First-principles data

| Compound | System | Method | Remark | O 1s core-level binding energy (CLBE, from the surface's pre-adsorption vacuum level, aligned to one measured peak) [eV] | Binding energy offset of the oxygen 1s photoemission peak from the substrate's own peak [eV] |
|---|---|---|---|---|---|
| α-cristobalite SiO2(101) with 4.9 single silanols per nm² | surface O atom (bonded to H and Si, and to Co of the adsorbate; level with the adsorbate-free surface's top heavy atom) beside the adsorbed product of the step O-Co(C5H5)* + HCOOH → O-Co(O2CH)* + CpH (earlier: CoCp2 binds at O-H and loses Cp as CpH), coverage 0.61 per nm² | PBEsol ΔSCF on r²SCAN+rVV10 geometries | its lab check passed, but had no case like this; the product may have lower forms | 539.47 | 1.53 |